DFT results

- bixbyite La2O3: DFT-r2SCAN net magnetic moment 0.00 μB/atom
- orthorhombic YSb(BF4)2F6 (C2221): DFT-r2SCAN net magnetic moment 0.00 μB/atom
- monoclinic Gd2O3 (C2/m): r²SCAN+rVV10 (remark: the magnetic order is undecided) net magnetic moment 0.00 μB/atom
- tetragonal BaPd2Zn2 (I4/mmm): DFT-r2SCAN net magnetic moment 0.00 μB/atom
- Cu3Cd2Zn2Al3Te8Se2 (C2): DFT-r2SCAN net magnetic moment 0.00 μB/atom
- rhombohedral Hf2CN (R-3m): DFT-HSE06 net magnetic moment 0.00 μB/atom
- LaSmO2I2 (Pmma): DFT-r2SCAN (remark: 4f moments left out) net magnetic moment 0.00 μB/atom
- trigonal GdCu18In8Ga9O36 (P-3m1): DFT-r2SCAN (remark: the magnetic order is undecided) net magnetic moment 0.10 μB/atom
- tetragonal Sr4Sc2O6Te (I4/mmm): r²SCAN+rVV10 net magnetic moment 0.00 μB/atom
- AgTaS3 (Cmcm): r²SCAN+rVV10 net magnetic moment 0.00 μB/atom
- CuMoO4-III (P-1): r²SCAN+U net magnetic moment 0.00 μB/atom
- cubic Fe5Co3 (Im-3m): DFT-r2SCAN net magnetic moment 2.38 μB/atom